* hexagonal GaTe: r2SCAN+D3(BJ) mass density 5.389 g/cm³, average nearest-neighbour interatomic distance 2.545 Å, unit cell dimension a 4.068 Å, c-axis lattice parameter 16.97 Å, mean bond length between the Te site and its 3 nearest neighbours 2.664 Å; vs observed: a = 4.06, c = 16.96 Å (GaS type); GaTe (monoclinic, C2/m): density = 5.44 g/cm³
* h-ScN (P63/mmc): PBEsol mass density 3.725 g/cm³, average nearest-neighbour interatomic distance 2.131 Å, unit cell dimension a 3.692 Å, c-axis lattice parameter 4.454 Å, mean bond length between the Sc site and its 4 nearest neighbours 2.155 Å; vs observed: ScN (phase not stated): density = 4.21 g/cm³ (theoretical density, cubic)
* LiZn4PBi2 (P4/mmm): PBEsol mass density 5.620 g/cm³, average nearest-neighbour interatomic distance 2.616 Å, unit cell dimension a 4.272 Å, c-axis lattice parameter 11.61 Å, mean bond length between the Zn site and its 2 nearest neighbours 2.555 Å
* Zr3VB4 (Pm): PBE mass density 6.111 g/cm³, average nearest-neighbour interatomic distance 2.130 Å, unit cell dimension a 4.929 Å, b 3.170 Å, c-axis lattice parameter 6.402 Å, lattice angle β of the conventional cell 92.16 °